According to harmonic transition-state theory on rev-vdW-DF2, the reaction CH3OH* → CH3* + OH* on Ru(0001) precovered with 5.9 Cl per nm² (1.02 nm² cell) (remark: this method missed its lab check on clean surfaces' barriers) has a base-10 logarithm of the forward reaction rate constant in s⁻¹ at 200 °C of -7.4, a base-10 logarithm of the forward reaction rate constant in s⁻¹ at 300 °C of -3.8, a base-10 logarithm of the forward reaction rate constant in s⁻¹ at 400 °C of -1.2, a log10 of the backward rate constant in site⁻¹ s⁻¹ at 300 °C and unit coverages of -5.0 and a log10 of the reactive sticking coefficient at 300 °C, neglecting site blocking by the layer of -13.2. At the harmonic transition-state theory on RPBE//rev-vdW-DF2 level, CHC(O)CCHO(ads) → CC(O)CCHO(ads) + H(ads) on the Ir(100) surface shows a base-10 logarithm of the forward reaction rate constant in s⁻¹ at 200 °C of 3.0, a base-10 logarithm of the forward reaction rate constant in s⁻¹ at 300 °C of 4.9, a base-10 logarithm of the forward reaction rate constant in s⁻¹ at 400 °C of 6.2 and a log10 of the backward rate constant in site⁻¹ s⁻¹ at 300 °C and unit coverages of 6.5. According to harmonic transition-state theory on rev-vdW-DF2, the reaction Rh(C2H4)2(acac)* → Rh(C2H4)2* + acac* on Rh(111) precovered with 10.2 Si per nm² (1.57 nm² cell, acac: acetylacetonate) (remark: this method missed its lab check on clean surfaces' barriers; the surface itself rearranges; a bond is so stretched that an adsorbate may be little more than its pieces; an adsorbed state may be short-lived; the saddle has no imaginary mode on a rigid slab; may be too fast, as any rise to the separated fragments isn't counted) has a base-10 logarithm of the forward reaction rate constant in s⁻¹ at 200 °C of 12.1, a base-10 logarithm of the forward reaction rate constant in s⁻¹ at 300 °C of 12.2 and a base-10 logarithm of the forward reaction rate constant in s⁻¹ at 400 °C of 12.3. At the harmonic transition-state theory on RPBE//rev-vdW-DF2 level, the reaction MoO2Br2* → MoOBr2* + O* on Mo(110) precovered with 10.7 CO per nm² (1.12 nm² cell) (remark: it may split as it lands; the saddle has no imaginary mode on a rigid slab; may be too fast, as any rise to the separated fragments isn't counted; further bonds break past the saddle; the reactant is unbound in this method, so this means little) shows a base-10 logarithm of the forward reaction rate constant in s⁻¹ at 200 °C of 5.2, a base-10 logarithm of the forward reaction rate constant in s⁻¹ at 300 °C of 6.4 and a base-10 logarithm of the forward reaction rate constant in s⁻¹ at 400 °C of 7.2.